First-principles data

r2SCAN+rVV10//rev-vdW-DF2 gives the reaction Mo((CH3)3CN)2Cl2* + Al* → Mo((CH3)3CN)2Cl* + AlCl* on Mo(110) precovered with 14.3 Al per nm² (1.75 nm² cell) (remark: the same calculation in rev-vdW-DF2 missed its lab check on clean surfaces' barriers; an adsorbed state may be short-lived; it may split as it lands) an E_a relative to separately adsorbed reactants of 0.60 eV. RPBE//rev-vdW-DF2 gives the reaction Rh(acac)(cod)* + O* → Rh(CH3C(O)CHC(CH2)O)(cod)* + OH* on Rh(100) (acac: acetylacetonate, cod: 1,5-cyclooctadiene) an E_a relative to separately adsorbed reactants of 1.03 eV.